First-principles data

Within r²SCAN ΔSCF on r²SCAN+rVV10 geometries, a Si atom (in C2H7NSi; bonded to H and N, and to O of the surface) of the adsorbed product of the step O-SiH(NMe2)2* + H → O-SiH(NMe2)* + HNMe2 (earlier: SiH(NMe2)3 binds at O-H and loses NMe2 as HNMe2) on hydroxylated α-cristobalite SiO2(101) (single silanols, 4.9 OH/nm²) (coverage 0.61 per nm²) (remark: not checked against measurements; the product may have lower forms) is found to have a core-level Si 2p3/2 binding-energy shift (relative to Si bonded to H and 3 N in gaseous SiH(NMe2)3) of 1.54 eV, an initial-state part of the Si 2p3/2 shift (relative to Si bonded to H and 3 N in gaseous SiH(NMe2)3) of 1.92 eV and a final-state (screening) part of the Si 2p3/2 shift (relative to Si bonded to H and 3 N in gaseous SiH(NMe2)3) of -0.38 eV. A Si atom (in C3H9Si; bonded to 3 C, and to O of the surface) of the adsorbed product of the step SiMe3(NMe2) → SiMe3* + NMe2* on bare (0001) surface of α-Al2O3 (coverage 0.73 per nm²) was studied in r²SCAN ΔSCF on r²SCAN+rVV10 geometries (remark: not checked against measurements; the product may have lower forms), where its Si 2p3/2 core-level shift (CLS) referenced to Si with one N and 3 C neighbors in the free SiMe3(NMe2) molecule equals -0.47 eV, its initial-state part of the Si 2p3/2 shift (relative to Si bonded to N and 3 C in gaseous SiMe3(NMe2)) equals 0.37 eV and its final-state (screening) part of the Si 2p3/2 shift (relative to Si bonded to N and 3 C in gaseous SiMe3(NMe2)) equals -0.84 eV. A Si atom (bonded to H and 3 N) of intact adsorbed SiH(NMe2)3 on clean Ru(0001) surface (coverage 0.99 per nm²) was studied in r²SCAN ΔSCF on r²SCAN+rVV10 geometries (remark: not checked against measurements; at best metastable, as a reacted form is lower), where its core-level Si 2p3/2 binding-energy shift (relative to Si bonded to H and 3 N in gaseous SiH(NMe2)3, after adding the adsorbate-free surface's work function) equals 1.06 eV, its initial-state part of the Si 2p3/2 shift (relative to Si bonded to H and 3 N in gaseous SiH(NMe2)3, after adding the adsorbate-free surface's work function) equals 3.42 eV and its final-state (screening) part of the Si 2p3/2 shift (relative to Si bonded to H and 3 N in gaseous SiH(NMe2)3, after adding the adsorbate-free surface's work function) equals -2.36 eV.